Calculated properties

| Crystal | Case | Functional | Remark | Average initial-state O 1s core-level binding energy shift relative to the same atoms in the defect-free structure [eV] |
|---|---|---|---|---|
| amorphous indium gallium zinc oxide with an atomic ratio of In:Ga:Zn = 2:1:2 | 12 O atoms (those within 4 Å of the defect) at an O vacancy (charge +2; the missing O was bonded to 1 In, 1 Ga and 1 Zn; nearest metals Zn at 2.7 Å, Zn at 2.7 Å, Ga at 2.8 Å, In at 3.1 Å and Ga at 3.6 Å) | DFT-r2SCAN | not checked against measurements; a learned potential made the glass; includes a lasting rearrangement of the glass; without the cell's charged background, about 0.2 eV higher per unit of positive charge | 0.07 |
| a-In-Zn-O (cation ratio In:Zn = 2:1) | 13 non-hydroxyl O atoms (those within 4 Å of the defect) at interstitial H (charge +1; as a hydroxyl; nearest metals In at 2.6 Å, In at 2.7 Å, In at 2.8 Å, In at 2.9 Å and In at 3.0 Å) | DFT-r2SCAN | not checked against measurements; a learned potential made the glass; without the cell's charged background, about 0.2 eV higher per unit of positive charge | 0.07 |